Calculated properties

1. hexagonal Mo$_{3}$KTe$_{3}$(12$\bar{3}$0) surface in P6$_{3}$/m: r2SCAN+rVV10 work function 3.73 eV
2. tetragonal Ga$_{4}$CdCu$_{15}$(113) surface in P4/mmm: DFT-r2SCAN work function 4.60 eV
3. tetragonal Rh$_{4}$Ru(121) surface in I4/m: DFT-r2SCAN work function 5.10 eV
4. hexagonal Ga$_{3}$Ni$_{2}$La(11$\bar{2}$1) surface in P6/mmm, spin polarization neglected: DFT-r2SCAN work function 3.75 eV
5. rhombohedral CoFe$_{6}$Ge(0001) surface in R$\bar{3}$m: DFT-r2SCAN work function 4.61 eV
6. hexagonal NiScLaP$_{2}$(10$\bar{1}$0) surface in P6$_{3}$mc, spin polarization neglected: DFT-r2SCAN work function 3.80 eV
7. cubic PbCoHf(110) surface in F$\bar{4}$3m, spin polarization neglected: DFT-r2SCAN work function 4.20 eV
8. monoclinic RuCdTe$_{4}$(111) surface in P2/m: DFT-r2SCAN work function 4.66 eV
9. tetragonal Zn$_{2}$Au$_{6}$Cu(201) surface in P4$_{2}$/mnm: DFT-r2SCAN work function 4.92 eV
10. cubic AlBeIr$_{2}$(100) surface in Fm$\bar{3}$m: DFT-r2SCAN work function 4.46 eV
11. rhombohedral Nb$_{3}$C$_{2}$(0001) surface in R$\bar{3}$m: DFT-r2SCAN work function 4.57 eV
12. tetragonal InPt$_{2}$SrGe(101) surface in P4/nmm: DFT-r2SCAN work function 2.99 eV
13. monoclinic SnPt$_{2}$Ca$_{2}$(010) surface in C2/c: r2SCAN+rVV10 work function 3.54 eV
14. Ti5Si3 in P63/mcm, (0001) surface: DFT-r2SCAN work function 3.18 eV [observed: Ti5Si3 (P63/mcm): work function = 3.71 eV]
15. orthorhombic Pd$_{2}$LaGe(100) surface in Pnma: DFT-r2SCAN work function 2.66 eV
16. L12 YPt3 in Pm-3m, (111) surface: DFT-r2SCAN work function 4.35 eV
17. orthorhombic GaZr(131) surface in Cmcm: DFT-r2SCAN work function 3.84 eV
18. orthorhombic Sn$_{4}$Ir$_{3}$(201) surface in Pnma: DFT-PBEsol work function 4.46 eV
19. orthorhombic Ga$_{2}$Ag$_{4}$Ba(041) surface in Cmmm: DFT-r2SCAN work function 3.58 eV
20. triclinic Al$_{3}$Fe$_{4}$Si(100) surface in P$\bar{1}$: DFT-r2SCAN work function 4.44 eV
21. orthorhombic AgPSe(010) surface in Pnma: DFT-r2SCAN work function 5.18 eV
22. tetragonal CuRbTe$_{2}$(100) surface in P4/nmm: r2SCAN+rVV10 work function 4.24 eV
23. monoclinic Ti$_{8}$O$_{9}$(130) surface in C2/m: DFT-r2SCAN work function 2.48 eV
24. tetragonal TlPd$_{2}$Li(112) surface in I4/mmm: DFT-r2SCAN work function 4.07 eV